Calculated properties

Q: What does PBE0-D3(BJ) give for the gas-phase reaction InMe2(NEtMe) → InMe2 + NEtMe (remark: not checked against measurements)?
A: The bond dissociation enthalpy at 298 K is 246.7 kJ mol⁻¹ and the ΔS(298 K, 1 bar) for the reaction is 187 J/(mol K).